Computed values

Task: estimate the RPBE-D3//r2SCAN+rVV10 result for HCl adsorbed on fluorinated wurtzite ZnO(10-10), with 11.9 F per nm² (coverage 0.75 per nm², reacted: split into Cl (on Zn) and H (on O), 1 Cl-H bond opened) (remark: not checked against measurements; the surface is metastable, as it has a lower form; other products may be lower).
Answer: reaction energy for chemisorption from the gas, with reaction at the surface (negative = exothermic) -1.13 eV

Task: estimate the ωB97M-V//ωB97X-D3(BJ) result for the gas-phase dissociative electron attachment e⁻ + InEtCl2 → InEtCl⁻ + Cl (remark: not checked against measurements).
Answer: thermodynamic threshold (T = 0 K) 1.89 eV